Calculated properties

Q: What does rev-vdW-DF2 give for subsurface interstitial F under the Co/Si-terminated CoSi2(110) surface (the most weakly bound atom of an adsorbed layer of 4.9 F atoms/nm² (4 per cell), with the others left on the surface, most stable site up to 2.15 Å deep) (remark: metastable, as a structure with a displaced host atom lies over 1 eV lower)?
A: The F height above the topmost atoms of the clean surface is -1.83 Å, the F–Si NN distance is 1.82 Å, the F–Co NN distance is 1.94 Å, the r(F···F) to the closest other F in the layer is 4.06 Å and the Bader effective charge of F is -0.95 e.

Task: estimate the rev-vdW-DF2 result for the transition state for diffusion of F into the Si-terminated PtSi(011) surface (axes b < a < c, 1.3 F atoms/nm², between its most stable site on the surface and that up to 2.37 Å deep) (remark: the saddle leads to a state with a displaced host atom).
Answer: F height above the topmost atoms of the clean surface -1.50 Å, F–Si NN distance 1.76 Å and Bader effective charge of F -0.95 e

Task: estimate the rev-vdW-DF2 result for the transition state for diffusion of F into the Al-terminated θ-CuAl2(001) surface (F overlayer of areal density 5.5 nm⁻² (4 atoms per cell), most weakly held atom between its optimal sites on the surface and no more than 2.15 Å beneath it, remainder left adsorbed) (remark: the saddle leads to a state with another adatom moved).
Answer: F height above the topmost atoms of the clean surface -0.86 Å, F–Al NN distance 2.00 Å, r(F···F) to the closest other F in the layer 2.86 Å and Bader effective charge of F -1.08 e

Task: estimate the rev-vdW-DF2 result for interstitial F in the Mo(100) subsurface (F coverage 10.1 atoms/nm² (8 per cell), most weakly bound atom at its most stable site 2.15–4.3 Å below the surface, the rest staying adsorbed).
Answer: F height above the topmost atoms of the clean surface -2.78 Å, F–Mo NN distance 2.05 Å, r(F···F) to the closest other F in the layer 5.18 Å and Bader effective charge of F -0.81 e